Simulation summary

Formula	System	Theory	Remark	Result
O vacancy with one extra N atom near the interface between (001)-oriented bixbyite In₂O₃ and an amorphous Al₂O₃ overlayer	2.4 Å past interface 1 into the bixbyite In₂O₃	r²SCAN	one site in one model; the defect moves or rebonds away from this site; includes a wider rearrangement of the stack; an unsure charge correction; not checked against measurements	binding energy relative to an isolated N atom with the Fermi level at midgap of bixbyite In₂O₃ (positive = bound) 2.12 eV
O-deficient site (V_O) with added N close to the a-HfO₂/a-In₂O₃ interface	a-HfO₂ side of interface 1, d = 0.0 Å	r²SCAN	one site in one model; a lower state of another sort isn't counted; a lower structure may be missing; the defect moves or rebonds away from this site; includes a wider rearrangement of the stack; its depth differs with its charge; not checked against measurements	binding energy of N relative to a free N atom (positive if bound), charge state +2 before and after binding 2.22 eV; detachment energy of nitrogen as a free atom when the Fermi level lies at the valence band edge of amorphous In₂O₃ 4.63 eV
an O vacancy with added N near the interface of amorphous Al2O3 on ZnO(11-20)	0.5 Å into the amorphous Al2O3 from interface 1	HISS	one site in one model; a lower structure may be missing; includes a wider rearrangement of the stack; not checked against measurements	binding energy of N relative to a free N atom (positive if bound), charge state +2 before and after binding 1.17 eV; energy gain on capture of a neutral N atom from vacuum (Fermi level at the centre of the ZnO gap, positive if exothermic) 1.56 eV
V_O–N complex near the a-SiO₂/a-InGaZnO₄ interface, model 2	a-InGaZnO₄ side of interface 1, d = 6.6 Å	HSE06	one site in one model; a nearby site is lower; a lower state of another sort isn't counted; a lower structure may be missing; the passivant doesn't stay bonded at the defect; includes a wider rearrangement of the stack; an unsure charge correction; not checked against measurements	detachment energy of nitrogen as a free atom when the Fermi level lies at the valence band edge of amorphous InGaZnO₄ 8.78 eV
As vacancy–N complex in the interface region of Al₂O₃ on the Ga-terminated (001) surface of GaAs	1.7 Å into GaAs from interface 1 (cation-terminated top (001) face of GaAs, in contact with Al₂O₃)	HISS	one site in one model; the defect moves or rebonds away from this site; not checked against measurements	binding energy with respect to free atomic nitrogen for a Fermi level at the GaAs conduction-band edge (positive means favourable) 4.54 eV
an O vacancy with added N near the interface of orthorhombic Hf0.5Zr0.5O2(100) on amorphous Al2O3	0.7 Å into the amorphous Al2O3 from interface 1	HSE06	one site in one model; a lower structure may be missing; the defect moves or rebonds away from this site; includes a wider rearrangement of the stack; not checked against measurements	binding energy of N relative to a free N atom (positive if bound), charge state +2 before and after binding 1.43 eV
an O vacancy with added N near the interface of amorphous Al2O3 on amorphous InGaZnO4	1.2 Å into the amorphous Al2O3 from interface 1	HSE06	one site in one model; includes a wider rearrangement of the stack; a lower state of another sort isn't counted; a lower structure may be missing; the passivant doesn't stay bonded at the defect; an unsure charge correction; not checked against measurements	detachment energy of nitrogen as a free atom when the Fermi level lies at the valence band edge of amorphous InGaZnO₄ 5.43 eV